formula & system & functional & remark & shortest Al–O bond length [Å] & longest Al–O bond length [Å] \\
\hline
hydroxylated α-Al$_2$O$_3$(0001) (5.1 terminal OH/nm², 5.1 bridging OH/nm²) & surface Al atom (bonded to 5 O; 1.6 Å below the adsorbate-free surface's top heavy atom) beside reacted BCl3 (split into BCl2 (on O) and Cl (on Al)), 0.73 nm⁻² coverage & r2SCAN+rVV10 & other products may be lower & 1.75 & 2.04 \\